Simulation summary

crystal & symmetry & system & method & remark & result \\
\hline
the hcp Ru(0001) / Ti-terminated C49 TiSi2(010) junction & - & listed from the bottom up, matched at 12:6 surface cells, strained by up to 1.8%, each crystal's close-packed rows turned from the last one's by 14° & r2SCAN meta-GGA & this method missed its lab check; an idealized interface & work of adhesion between bottom Ru and top TiSi$_2$ 3.94 J/m^2 \\
a-Al$_2$O$_3$ with a surface OH coverage of 7.2 per nm² & - & reaction O-H* + MoO2Br2 → O-MoO2Br* + HBr at a full inhibitor layer of acetic acid (bound by AcOH + OH* → C2H3O2* + H2O; 5.4 per nm²), 1.11 nm² cell & r2SCAN+rVV10 & not checked against measurements; one patch of a glass that a learned potential made; the reference layer relaxed to a lower form; the slab has a lower form & ΔE‡ relative to the separated reactants 0.83 eV; activation energy E$_a$ referenced to the adsorbed state 1.77 eV; ΔE$_{TS}$ = E$_{TS}$(with inhibitor) − E$_{TS}$(without inhibitor), best site on each surface 1.86 eV; overall reaction energy, separated reactants to separated products 0.98 eV \\
α-quartz silicon dioxide & P3$_2$21, trigonal & complex formed by magnesium substituting for silicon and a hydrogen interstitial defect, net spin 1 μB at charge 0 and 0 μB at charge -1 & HISS & such values missed their lab check & E(q = 0, R$_{eq}$ of q = -1) − E(q = 0, R$_{eq}$ of q = 0) 1.39 eV; E(q = -1, R$_{eq}$ of q = 0) − E(q = -1, R$_{eq}$ of q = -1) 1.88 eV \\
diamond cubic silicon & - & complex formed by substitutional boron and substitutional zinc, net spin 0 μB at charge -1 and 1 μB at charge -2 & DD-r2SCAN & the pair isn't bound at some charges & (−/2−) defect level above the top of the valence band 0.77 eV; (−/2−) defect level below the bottom of the conduction band 0.38 eV \\
TaN & Fm-3m & in shear on (001) along [110], other stresses relaxed & r2SCAN meta-GGA & in r2SCAN the structure is unstable, or nearly so, even before it's strained & length of the most stretched Ta–N bond at 31.5% shear strain 2.324 Å; length of the most stretched Ta–N bond at 35% shear strain 2.359 Å; length of the most stretched Ta–N bond at 38.5% shear strain 2.403 Å; length of the most stretched Ta–N bond at 40.2% shear strain 2.432 Å; length of the most stretched Ta–N bond at 42% shear strain 2.465 Å; length of the most stretched Ta–N bond at 42.9% shear strain 2.486 Å \\
aluminum triiodide & P2$_1$/c, monoclinic & - & optB88-vdW//rev-vdW-DF2 & not checked against measurements & heat of formation at 298 K from solid aluminum and I2 gas at 1 bar, with harmonic phonons -1.026 eV atom⁻¹ \\
interstitial H in amorphous In-Ga-Zn oxide (In:Ga:Zn = 4:2:3) & - & 168-atom sample no. 5 & HSE06 (relaxed in HSE06) + transition-state theory with r2SCAN prefactors & a learned potential made the glass; the activation energy is too high, to judge by measurements; the highest saddle's energy is only estimated & log₁₀ D$_q$ (cm² s⁻¹), q = +1, at 100 °C -20.2; log₁₀ D$_q$ (cm² s⁻¹), q = +1, at 200 °C -16.0; log₁₀ D$_q$ (cm² s⁻¹), q = +1, at 300 °C -13.2; log₁₀ D$_q$ (cm² s⁻¹), q = +1, at 400 °C -11.2 \\
indium-doped wurtzite AlN (8.33% of cation sites) & - & (0001) film at +1% biaxial strain, one quasi-random Al44In4N48 cell & DFT (PBEsol) & not checked against measurements & basal-plane static dielectric constant at fixed strain 8.78; static dielectric constant along c at fixed strain 10.35 \\
Pca2₁ Hf$_{0.5}$Zr$_{0.5}$O$_2$ & - & (001) film at -3% biaxial strain, one quasi-random Hf16Zr16O64 cell & r2SCAN+rVV10 & - & cell volume normalised by the number of cation sites 32.17 Å³; mean polar displacement of the anions from their fluorite sites 0.311 Å; average in-plane stress (positive = tensile, negative = compressive) -15.9 GPa \\
Pb2ZrTiO6 & R3m & interstitial Ni & DD-RSH-CAM & a lower state may be missing; less sure for a partly filled d or f shell; a charge may not be stable; this method missed its lab check & (4+/3+) defect level above the top of the valence band 0.43 eV; (4+/3+) defect level below the bottom of the conduction band 3.96 eV; (3+/2+) defect level above the top of the valence band 0.44 eV; (3+/2+) defect level below the bottom of the conduction band 3.94 eV \\
HiPr-amd adsorbed on Co/Si-terminated CoSi(100) & - & HiPr-amd: N,N'-diisopropylacetamidine & rev-vdW-DF2 & this method missed its lab check & E$_{ad}$ (negative = bound) -1.94 eV; energy of formation from CH$_4$(g), NH$_3$(g) and H$_2$(g) 4.75 eV \\
clean Si-Co-Si trilayer-terminated CoSi$_2$(111) & - & surface Si atom (bonded to 3 Co and 2 Si, and to O of the adsorbate; 0.1 Å below the adsorbate-free surface's top heavy atom) beside intact adsorbed OH, coverage 0.91 per nm² & RPBE ΔSCF on r2SCAN+rVV10 geometries & its lab check passed, but had no case like this & Si 2p3/2 XPS peak position on a Fermi-referenced binding-energy scale calibrated with one measured line 99.70 eV; Si 2p3/2 CLS relative to the substrate component 0.21 eV \\
CHOH* fragmentation step giving CH* + OH* on an Ru(10$\bar{1}$5) slab & - & - & harmonic transition-state theory on optB88-vdW//rev-vdW-DF2 & the same calculation in rev-vdW-DF2 missed its lab check on barriers & log10 k$_{fwd}$ (s⁻¹) at 200 °C 7.5; log10 k$_{fwd}$ (s⁻¹) at 300 °C 8.3; log10 k$_{fwd}$ (s⁻¹) at 400 °C 8.9; log10 of the backward rate constant in site⁻¹ s⁻¹ at 300 °C and unit coverages -4.3 \\
CHNH$_2$ adsorbed on RhSi(011) (MnP type, b < a < c setting) with Si termination & - & - & rev-vdW-DF2 & - & minimum bond length from adsorbed-species carbon to surface silicon 1.86 Å; C–H bond distance in the adsorbate 1.09 Å; C–N bond distance in the adsorbate 1.33 Å; longest N-H bond length in the adsorbate 1.03 Å \\
perovskite CaTiO3 & - & (001) film at +2% biaxial strain, space group Pmn21, pseudocubic axes a ≤ b & DFT (PBEsol) & not checked against measurements; the cell is polar, so this may be a frozen ferroelectric's response & P$_{ion}$ (formal charges) 20.4 μC cm⁻² \\
Hf$_{0.5}$Zr$_{0.5}$O$_2$ (polar orthorhombic Pca2₁) doped with Er on 6.25% of the cation sublattice and charge-balanced by vacancies on 1.56% of O sites & - & stress-free, one quasi-random Hf15Zr15Er2O63 cell, lowest unconstrained path found for polarization reversal in 32 formula units & HSE06 on r2SCAN+rVV10 geometries & not checked against measurements & polarisation switching barrier 39.4 meV per formula unit \\
beta-gallia & C2/m, monoclinic & copper substituting for gallium, charge -1, spin 1/2, on the Ga site with 6 O at a mean 2.00 Å, about C1 symmetry, nucleus: O with 2 Ga at 1.80 to 1.88 Å and 1 Cu at 2.08 Å, 2.08 Å from the atom with the most spin & HSE06 hybrid DFT & - & PAW-sphere p spin population of the atom 0.016 electrons \\
freestanding HfO$_2$ membrane with (112) faces and 8 cation layers, derived from the tetragonal P42/nmc polymorph & - & indexed on a 3.6 × 3.6 × 5.2 Å cell, with 1 × (O replaced by 2 Cl) on each face per 36 Å² cell & r2SCAN+rVV10 & not checked against measurements; it may have no barrier to the lower form; only metastable & cation interlayer distance d_1,2, counted from the surface and averaged over the two sides of the slab 1.678 Å; cation interlayer distance d_2,3, counted from the surface and averaged over the two sides of the slab 1.847 Å; cation interlayer distance d_3,4, counted from the surface and averaged over the two sides of the slab 1.815 Å; cation interlayer distance d_4,5, counted from the surface and averaged over the two sides of the slab 1.789 Å \\
Mo(110) with one threefold-site O atom per two top-layer Mo atoms (2×1 periodicity) & - & C atom (in CH3; bonded to 3 H, and to 3 Mo of the surface) of reacted HfCp2Me2 (split into C11H13Hf (on O) and CH3 (on Mo)), coverage 0.89 per nm² & r2SCAN+rVV10 & other products may be lower & shortest C–H bond 1.10 Å; maximum C–H bond length 1.11 Å; shortest C–Mo bond length to the surface 2.30 Å; longest C–Mo bond length to the surface 2.62 Å; height z (z = 0 at the top heavy atom of the adsorbate-free surface) 0.7 Å \\
elementary step *Al(N(CH$_3$)$_2$)(Me-amd) → *Al(Me-amd) + *N(CH$_3$)$_2$ over Al/Co-terminated CoAl(110) & - & Me-amd: N,N'-dimethylacetamidinate & harmonic transition-state theory on rev-vdW-DF2 & this method missed its lab check on barriers & log10 k$_{fwd}$ (s⁻¹) at 200 °C 5.8; log10 k$_{fwd}$ (s⁻¹) at 300 °C 7.0; log10 k$_{fwd}$ (s⁻¹) at 400 °C 7.9; log10 of the backward rate constant in site⁻¹ s⁻¹ at 300 °C and unit coverages 8.4 \\
yttrium-doped wurtzite GaN (33.3% of cation sites) & - & (0001) film at +1% biaxial strain, one quasi-random Ga32Y16N48 cell & r2SCAN meta-GGA & not checked against measurements & unit-cell parameter a 3.439 Å; c 5.258 Å \\
Al(CH$_3$CH(CH$_2$)CH$_3$)Cl* → Al(CH$_3$CH(CH$_2$)CH$_3$)* + Cl* on the Al/Ir-terminated IrAl(110) surface & - & - & harmonic transition-state theory on rev-vdW-DF2 & this method missed its lab check on barriers & log10 k$_{fwd}$ (s⁻¹) at 200 °C 9.9; log10 k$_{fwd}$ (s⁻¹) at 300 °C 10.4; log10 k$_{fwd}$ (s⁻¹) at 400 °C 10.7; log10 of the backward rate constant in site⁻¹ s⁻¹ at 300 °C and unit coverages 11.5 \\
zinc-blende AlAs & F-43m & H on As's site, charge +2, H relaxed off the site, no free-carrier scattering, 1e20 defects/cm³ & r2SCAN + T-matrix and Boltzmann transport & this method missed its lab check on dopants that give free carriers; the defect's scattering is probably a little low & avg. phonon-defect scattering rate (ΔIFC only, f = 0.5 THz) 0.088 ns⁻¹; avg. phonon-defect scattering rate (ΔIFC only, f = 1 THz) 1.9 ns⁻¹; avg. phonon-defect scattering rate (ΔIFC only, f = 1.5 THz) 22 ns⁻¹; avg. phonon-defect scattering rate (ΔIFC only, f = 2 THz) 160 ns⁻¹; avg. phonon-defect scattering rate (ΔIFC only, f = 3 THz) 100 ns⁻¹; avg. phonon-defect scattering rate (ΔIFC only, f = 4 THz) 99 ns⁻¹ \\
the reaction Al(CH3CH(CH2)CH3)2(Cp)* → Al(CH3CH(CH2)CH3)(Cp)* + CH3CH(CH2)CH3* on Al/Sc-terminated Al3Sc(111) & - & - & r2SCAN+rVV10//rev-vdW-DF2 & this method puts whole depositions too far uphill & energy change of the surface reaction, each species adsorbed on its own -0.18 eV \\
near-interface hydrogen interstitial in SiO$_2$/Si(001) model 3 & - & 8.3 Å into the Si from interface 1, bonded to 2 Si at charge +1, bonded to 1 Si at charge -1 & r2SCAN meta-GGA & one site in one model; the same calculation in HSE06 missed its lab check & effective correlation energy U for defect charge q = 0 -0.05 eV \\
non-crystalline In–Ga–Zn oxide with [In]:[Ga]:[Zn] = 3:1:2 & - & Ga atom (bonded to 4 O; 3.81 Å from the defect) at an O vacancy holding one H (charge -1; as H on metal; the missing O was bonded to 4 In; nearest metals In at 1.9 Å, In at 2.0 Å, In at 2.3 Å, In at 2.3 Å and Ga at 3.5 Å) & HSE06 on r2SCAN geometries & such values missed their lab check; a learned potential made the glass; metals trap two of the electrons, and in HSE06 such forms are almost never as stable as charge +1 & ⁷¹Ga quadrupolar coupling constant C_Q 14.7 MHz \\
gas-phase reaction Rh(EtCp)(cod) → Rh(CH3)(cod) + cyclo[C(CH2)CHCHCHCH] & - & cod: 1,5-cyclooctadiene & ωB97M-V//PBE0-D3(BJ) & not checked against measurements & Δ$_r$H(298 K) 321.1 kJ/mol \\
O vacancy near the interface of a SiO$_2$ layer on the polar faces of GaN & - & 0.7 Å into the amorphous SiO2 from interface 1, the Ga face, (0001), of GaN against SiO2, total charge +1, reaction: H in the O vacancy → the vacancy + H on a nearby anion & r2SCAN meta-GGA & one path at one site in one model; only H's modes are counted; not checked against measurements & zero-point energy correction to the forward activation energy, with hydrogen -0.059 eV; zero-point correction to the forward migration or reaction barrier for ²H -0.041 eV; ΔE$_{ZPE}$,rev (H) -0.136 eV; zero-point energy correction to the reverse barrier for deuterium -0.096 eV; zero-point vibrational energy (ZPVE) correction to the energy of reaction, with H 0.078 eV; ZPE correction to the reaction energy (D) 0.055 eV \\
molybdenum phosphide & P$\bar{6}$m2, hexagonal & free-standing 1.75 nm thick (0001) film, 11 atomic layers, both faces Mo-terminated, with 5.5 H atoms/nm² adsorbed in an ordered layer on the top face & PBEsol on rescaled r2SCAN geometries & - & DOS(E$_F$) normalised by the number of atoms in the conductor 0.566 states/(eV atom) \\
one C atom interacting with a free-standing 1H-WS$_2$ monolayer containing one V_S on its top face & - & - & transition-state theory on HSE06-D3(BJ) on r2SCAN+rVV10 geometries & not checked against measurements; bonds of the sheet break open; only between two bound sites, not for getting free; rough, by a factor of ten or more; no tunnelling & log10 of the rate of crossing the barrier through the sheet in s⁻¹ (from where it lands from above, 25 °C) -76.3; log10 of the rate of crossing the barrier through the sheet in s⁻¹ (from where it lands from above, 400 °C) -26.5 \\
dissociative attachment process e + WO$_3$ → O + WO$_2$⁻ in the gas phase & - & - & B2GP-PLYP-D3(BJ)//ωB97X-D3(BJ) & not checked against measurements; spin-contaminated & 0 K thermochemical limit for the reaction 4.38 eV \\
gaseous SnH & - & name: tin monohydride & binary-encounter-Bethe (BEB) theory on Hartree-Fock orbitals with an ωB97M-V threshold & - & peak total electron-impact ionisation cross-section 5.91 Å² \\